Computed values

At the DFT (r2SCAN) level, 211 MAX phase Nb2AlC shows a net magnetic moment of 0.00 μB per atom.
According to DFT (r2SCAN), CsMoS2 (P-43m) has a net magnetic moment of 0.00 μB per atom.
According to r2SCAN+rVV10, HgGaS2Cl (Pca21) has a net magnetic moment of 0.00 μB per atom.
According to SCAN, Ru2Nb3O10 (P42/mnm) (remark: the magnetic order is undecided) has a net magnetic moment of 0.07 μB per atom.
According to DFT (r2SCAN), Ta2Os (I4/mmm) has a net magnetic moment of 0.00 μB per atom.
According to DFT (r2SCAN), Nb6AuBi (Cmcm) has a net magnetic moment of 0.00 μB per atom.
At the DFT (r2SCAN) level, Hg4Ge23 (Pm-3n) shows a net magnetic moment of 0.00 μB per atom.
At the r2SCAN+rVV10 level, ZnInAl2AsSe4 (P1) shows a net magnetic moment of 0.00 μB per atom.
At the DFT (r2SCAN) level, YAgS2 (R-3m) shows a net magnetic moment of 0.00 μB per atom.
At the DFT (r2SCAN) level, Zn3GeAs2S2 (P-4m2) shows a net magnetic moment of 0.00 μB per atom.
At the DFT (r2SCAN) level, Al5O6(AsO4) (P-1) shows a net magnetic moment of 0.00 μB per atom.
At the r2SCAN+rVV10 level, Mg25Sn2As14 (P1) shows a net magnetic moment of 0.00 μB per atom.
At the hybrid DFT (HSE06) level, CuAlF4 (P21/c) shows a net magnetic moment of 0.00 μB per atom.
At the r2SCAN+rVV10 level, alpha-GeS shows a net magnetic moment of 0.00 μB per atom.
According to DFT (r2SCAN), Ta13ZnC14 (R-3) has a net magnetic moment of 0.00 μB per atom.
At the DFT (r2SCAN) level, SrAgVO4 (P21/c) shows a net magnetic moment of 0.00 μB per atom.